Calculated properties

We ran LDA on the (112̄0) surface of Sc₄InC₂S in No. 187 (thickness t = 5.0 Å) (remark: doubtful) and found that its work function φ is 3.62 eV.